First-principles data

[r2SCAN+rVV10] Pca2_1 Hf₀.₅Zr₀.₅O₂(111) ferroelectric capacitor with Ir(111) electrodes under short-circuit boundary conditions, 6 cation planes thick, ordered alloy, fcc Ir strained to fit the film, abrupt single-domain model, polarization counted from cubic fluorite, with 1/2 N added for each outermost cation at its top interface, polarized away from the top interface, at the interface that the polarization points toward (remark: not checked against measurements): number of contacts from film Hf to electrode Ir, normalized by interface area = 13.3 per nm², min. contact length (film Hf to electrode Ir) = 2.95 Å, mean contact distance between the film's hafnium and the electrode's iridium atoms = 3.30 Å